Calculated properties

HSE06 on r2SCAN geometries run on BAs (space group F-43m) doped with Sn to 2.3×10²¹ cm⁻³ (6.25% substitution of B), periodic array of neutral dopants, at the undoped r2SCAN lattice, no spin-orbit coupling (remark: this method missed its lab check) finished: optical (conductivity) effective mass of electrons = 0.395 m_0, intraband plasma frequency = 2.82 eV